{"compound": "HfMoSe₃Te", "space_group": "P3m1", "method": "PBE+D3(BJ)", "DOS within ~0.2 eV of E_F [states/eV per atom]": 0.398}
{"compound": "MgPd", "space_group": "Pm3̄m", "system": "lattice parameters set to MgAg values", "method": "GGA-PBE", "DOS within ~0.2 eV of E_F [states/eV per atom]": 0.430}
{"compound": "Cs2PbHgBr6", "space_group": "P4/mmm", "method": "WC", "DOS within ~0.2 eV of E_F [states/eV per atom]": 0.025}
{"compound": "CuNiRh₂", "space_group": "Cm", "system": "uniaxial strain ε = -0.75% along [100]", "method": "LDA", "DOS within ~0.2 eV of E_F [states/eV per atom]": 1.441, "Fermi velocity averaged over the Fermi surface [10⁵ m/s]": 2.041, "E_strained − E_unstrained [meV atom⁻¹]": 0.382, "longitudinal stress in uniaxial tension (+) or compression (−) [GPa]": -1.452}
{"compound": "NiPtSi₂", "space_group": "Pmc2₁", "method": "GGA-PBEsol", "DOS within ~0.2 eV of E_F [states/eV per atom]": 0.232}
{"compound": "B2 RuZr", "system": "at p = 5 GPa", "method": "revPBE", "DOS within ~0.2 eV of E_F [states/eV per atom]": 0.301, "Fermi velocity averaged over the Fermi surface [10⁵ m/s]": 6.107}
{"compound": "GeInSc", "space_group": "F4̄3m", "method": "vdW-DF-cx", "DOS within ~0.2 eV of E_F [states/eV per atom]": 0.985, "Fermi velocity averaged over the Fermi surface [10⁵ m/s]": 4.178}
{"compound": "Cd₃SSeTe", "space_group": "P3m1", "method": "GGA-PBEsol", "DOS within ~0.2 eV of E_F [states/eV per atom]": 0.210}